Computed values

Compound, Space group, Case, Functional, Substitution energy [eV]
L12 TiIr3, -, "Zr-on-Ti substitution, 1/8 substitution", DFT-PBEsol, 0.12
trigonal NbS (niobium monosulfide), P-3m1, "Co-on-Nb substitution, 1/18 substitution", DFT (r2SCAN), 1.38